PW6B95-D3(BJ)//ωB97X-D3(BJ) predicts that vapor-phase CH3OH addition to OsO4 producing OsO3(CH3O)(OH) (remark: not checked against measurements) has an enthalpy of activation at 298 K (singlet pathway, from separated reactants) of 97.5 kJ mol⁻¹.

LC-ωPBE-D3(BJ)/SMD//B3LYP-D4 predicts that Si–N bond cleavage in SiF3-N(CH3)2 (a cluster model of SiCN) by HF2⁻ in aqueous solution (3 further explicit waters, etchant at 1 mol/L, associative path) (remark: this method missed its lab check) has a Gibbs energy ΔG at 25 °C of the third intermediate (an adduct) referenced to infinitely separated reactants of -107.1 kJ mol⁻¹, a ΔG‡ of TS4 (Si–N bond scission) measured from the separated reactants at 25 °C of -43.7 kJ mol⁻¹ and a Gibbs free energy of the product complex relative to the separated reactants at 25 °C of -120.1 kJ mol⁻¹.

LDA on r2SCAN+rVV10 geometries gives a free-standing (100) film of 6 cation layers cut from polar orthorhombic (Pca21) HfO2 (polar axis c, 1×2 cell, bare, doped with 1 Ce for Hf per 51 Å² cell, dopants in the second cation layer) (remark: the same calculation in r2SCAN+rVV10 missed its lab check) a segregation energy of cerium relative to the middle of the film, negative if favourable of -0.123 eV per Ce.

PBEsol on r2SCAN+rVV10 geometries predicts that a shorted capacitor of polar (Pca21) Hf0.5Zr0.5O2 (001) between W(110) electrodes (8 cation planes thick, ordered alloy, bcc W strained to fit the film, single domain, polarization counted from cubic fluorite, with Sn in place of all the outermost cations at its top interface, polarized away from the top interface) (remark: not checked against measurements; an interface reacted) has an out-of-plane internal field E_int in the film (positive if parallel to the polarization) of -1.5 MV/cm.

r2SCAN ΔSCF on r2SCAN+rVV10 geometries gives a Ru atom (bonded to 5 C, and to 4 Mo of the surface) of intact adsorbed (benzene)(1,3-cyclohexadiene)ruthenium on bare Mo(110) (coverage 0.89 per nm²) (remark: its lab check passed, but had no case like this; partly dissociated, with a bond stretched by over 18%; its calibration, in a metal, may not carry over; less sure for a transition metal in a compound) an E_B(Ru 3d5/2) (E_F = 0, calibrated to one experimental line) of 279.61 eV.

r2SCAN predicts that H_i defect in amorphous In-Hf oxide, cation ratio In:Hf = 5:1 (remark: a learned potential made the glass; not checked against measurements; the RPA puts such levels lower in energy) has a (+1/-1) transition level standard deviation over samples (most stable site per charge, only hydride configurations in the -1 state) of 0.11 eV.

LDA on PBEsol geometries gives randomly distributed N interstitials in titanium trialuminide (space group I4/mmm, no. 139) (D022 structure, 6.2 per 100 lattice sites) an electronic density of states at the Fermi energy, N(E_F) of 0.37 states/(eV atom).

rev-vdW-DF2 gives SiHCl2 on Ni/Si-terminated NiSi(111) in the presence of preadsorbed CH2CHCH2 (1.7 × 10¹⁴ cm⁻²) (1.16 nm² cell) (remark: this method missed its lab check on clean surfaces) an energy of formation from HCl(g), SiH4(g) and H2(g) of -2.71 eV and an adsorption energy difference from the bare surface (positive if weaker) of -0.06 eV.

HSE06 gives Sc on Zr's site next to interstitial H in monoclinic ZrO2 (space group P21/c) (in its lowest form at each charge) (remark: the pair may not be bound; not checked against measurements) a minimum principal component of the elastic dipole tensor, charge state -2, Fermi level at the valence band maximum (positive for expansion) of -3.5 eV, an intermediate principal value of the elastic dipole tensor (positive = expansive) for charge state -2, Fermi level at the VBM of 1.9 eV and a largest elastic dipole eigenvalue at charge -2, Fermi energy at the valence-band maximum (positive if the lattice expands) of 11.2 eV.

r2SCAN gives an O atom (bonded to 1 In, 1 Ga and 2 Zn; 3.15 Å from the defect) at an O vacancy holding one H (charge -1; as H on metal; the missing O was bonded to 3 In and 1 Zn; nearest metals In at 2.0 Å, Zn at 2.4 Å, In at 2.4 Å, In at 2.5 Å and Zn at 2.9 Å) in amorphous multicomponent oxide with In, Ga and Zn cations in a mole ratio of 2:1:3 (remark: such values missed their lab check; a learned potential made the glass; metals trap two of the electrons, and in HSE06 such forms are almost never as stable as charge +1; includes a lasting rearrangement of the glass) a NQCC C_Q for ¹⁷O of 2.63 MHz and an EFG tensor asymmetry of 0.51.

rev-vdW-DF2 gives a bilayer of GaSe-type Ga2SSe (S-Ga-Ga-Se from the bottom) on GaS in AbbA CbbC stacking (sites lettered from the bottom, anions in capitals, strained to a common lattice) (remark: not checked against measurements; sensitive to the choice of valence shells) an E_rel vs. AbbA BaaB stacking of -2.19 meV per unit cell and a vertical distance between the nearest atomic planes of adjacent layers of 3.081 Å.

HISS predicts that a nitrogen dangling bond with three Ga neighbours plus an added F atom, near the interface of SiO2 grown on the polar faces of GaN (1.1 Å into the GaN from interface 2, the N face, (000-1), of GaN against SiO2) (remark: one site in one model; the site was built around H, so may be tight; a lower structure may be missing; the passivant doesn't stay bonded at the defect; the defect moves or rebonds away from this site; not checked against measurements) has an E_bind of F (isolated-atom reference, positive = stable against loss of the atom), same charge -1 with and without the atom of 1.38 eV and a binding energy with respect to free atomic fluorine for a Fermi level at the GaN conduction-band edge (positive means favourable) of 2.76 eV.

r2SCAN+rVV10 predicts that a t-ZrO2 (101) slab in vacuum (P42/nmc, 6 cation layers) (indexed on a 3.6 × 3.6 × 5.2 Å cell, 1×2 cell, bare, doped with 2 Y for Zr and 1 O vacancy per 91 Å² cell, dopants in the second cation layer) (remark: not checked against measurements) has a mean change on doping in the bond vectors of cation layer 1, counted from the face near the dopants of 0.37 Å, a mean change on doping in the bond vectors of cation layer 2, counted from the face near the dopants of 0.22 Å, a mean change on doping in the bond vectors of cation layer 3, counted from the face near the dopants of 0.09 Å, a mean change on doping in the bond vectors of cation layer 4, counted from the face near the dopants of 0.04 Å, a mean change on doping in the bond vectors of cation layer 5, counted from the face near the dopants of 0.02 Å and a mean change on doping in the bond vectors of cation layer 6, counted from the face near the dopants of 0.02 Å.

harmonic transition-state theory on optB88-vdW//rev-vdW-DF2 gives the reaction N2H4* → 2 NH2* on Ru(10-15) precovered with 1.2 dmpd per nm² (1.69 nm² cell, dmpd: 2,4-dimethylpentadienyl) (remark: the same calculation in rev-vdW-DF2 missed its lab check on clean surfaces' barriers; any barrier to entering the layer is left out) a common logarithm of the reaction probability per surface collision from the gas phase at 300 °C, layer blocking not included of 0.0.

DD-RSH-CAM + a hydrogenic model with r2SCAN's band mass gives Mg(i) in AlAs8Ga7 (space group F-43m, no. 216) (an ordered alloy) (remark: a lower state may be missing; spin-orbit coupling matters here, and is left out; this method missed its lab check) a trap level E_t − E_v (2+/1+) of 1.68 eV, a trap depth E_c − E_t (2+/1+) of 0.03 eV, a trap level E_t − E_v (1+/0) of 1.71 eV and a trap depth E_c − E_t (1+/0) of 0.00 eV.

r2SCAN predicts that an interstitial Rh atom in Si-rich hydrogenated amorphous silicon nitride (a-SiN:H) containing 13 at.% H (charge -1, mean over cells' lowest sites) (remark: this method missed its lab check; the glass is a bond-switching model) has a first-neighbour distance of the Rh atom of 2.21 Å.